Calculated properties

When YGa3B3 in R3m is calculated with MACE-MPA-0 (machine-learned potential) (remark: without LO-TO splitting), the highest-frequency Γ mode without LO–TO splitting is 927 cm^-1.

We ran rev-vdW-DF2 on monoclinic HfPdS4 in P2/m and found that its crystal density is 5.702 g/cm3, its average nearest-neighbor distance ⟨dNN⟩ is 2.452 Å, its a-axis lattice constant is 5.650 Å, its b-axis lattice constant is 3.595 Å, its lattice parameter c is 5.927 Å and its conventional-cell β is 91.71 deg.

We ran PET-OMat-S (machine-learned potential) on monoclinic ordered InAs0.75Sb0.25 in Cm and found that its atomic volume is 31 Å3/atom.

When monoclinic ZrSiC2 in Cm is calculated with PET-MAD-S 1.6 (machine-learned potential), the atomic volume is 12 Å3/atom.